Calculated properties

Task: estimate the ωB97M-V//r²SCAN+rVV10 result for N2 on amorphous Al2O3 with 7.2 OH/nm² (molecularly adsorbed at 0.90 per nm²) (remark: not checked against measurements; one small patch, and a learned potential made the glass; the surface is metastable, as it has a lower form).
Answer: E_ads (negative for stable adsorption) -0.22 eV